We ran r2SCAN+rVV10, without spin-orbit coupling, at 300 K on Se6Si2SnZr (P-31c, #163) and found that its conduction-band density of states effective mass is 6.47 m₀ and its valence-band DOS effective mass is 4.12 m₀.

We ran r2SCAN+rVV10 on Ca2PbS3 (P-3m1, #164) and found that its conduction-band density of states effective mass is 0.93 m₀, its valence-band DOS effective mass is 0.46 m₀, its smallest splitting between the lowest and next conduction bands near the conduction band minimum is 0.14 eV, its smallest principal value of the conduction-band effective mass tensor is 0.44 m₀, its m*e along the heaviest axis is 1.27 m₀ and its magnitude of the exchange splitting of the conduction band edge is 0.00 eV.

We ran DFT (r2SCAN) on Ag2GeHgS4 (I-42m, #121) and found that its conduction-band density of states effective mass is 0.12 m₀, its valence-band DOS effective mass is 1.94 m₀, its smallest splitting between the lowest and next conduction bands near the conduction band minimum is 2.43 eV, its smallest principal value of the conduction-band effective mass tensor is 0.12 m₀, its m*e along the heaviest axis is 0.17 m₀ and its magnitude of the exchange splitting of the conduction band edge is 0.00 eV.